We ran GGA-PBEsol on Sc₅SiTe₄ (space group I4/m) (biaxial ε∥ = +1.5%, (001) plane) and found that its density of states within about 0.2 eV of the Fermi energy is 0.608 states/eV per atom, its total energy per atom referenced to zero strain is 5.118 meV atom⁻¹ and its mean in-plane normal stress in the tension-positive convention is 2.203 GPa.